tetragonal Hf2TaTe2 [I4/mmm, no. 139] / r²SCAN+rVV10 / density ρ: 11.07 g/cm3 / energy of cohesion: 5.99 eV atom⁻¹ / total DOS at the Fermi energy: 0.385 per eV per atom
rhombohedral Ag7Cr4O16 [R-3m, no. 166] / r²SCAN / density ρ: 5.70 g/cm3 / E_hull (compound itself excluded from the hull): 17 meV atom⁻¹ / energy of cohesion: 4.12 eV atom⁻¹ / total DOS at the Fermi energy: 0.27 per eV per atom
3R-niobium disulfide [R3m, no. 160] / r²SCAN+rVV10 / density ρ: 4.40 g/cm3 / E_hull (compound itself excluded from the hull): 0 meV atom⁻¹; vs experimental value: density = 4.4 g/cm³ (rhombohedral, 298 K)
monoclinic Y6RhTe5 [C2/m, no. 12] / r²SCAN+rVV10 / density ρ: 6.10 g/cm3 / E_hull (compound itself excluded from the hull): -27 meV atom⁻¹ / energy of cohesion: 5.19 eV atom⁻¹ / total DOS at the Fermi energy: 0.47 per eV per atom